Simulation summary

r²SCAN+D3(BJ) run on TaWSe2Te2 in No. 156, As_Te (next to 3 Ta), site fraction 1/8 finished: lattice constant a = 3.479 Å, lattice constant c = 13.47 Å, mean distance from the doped site to its 3 nearest neighbours = 2.577 Å, change in volume per atom = -1.229 %
PBE run on In2GaAlAs4 in No. 25, Zn_Al, site fraction 1/4 finished: lattice constant a = 4.210 Å, lattice constant b = 4.196 Å, lattice constant c = 11.96 Å, mean distance from the doped site to its 4 nearest neighbours = 2.494 Å, change in volume per atom = -0.145 %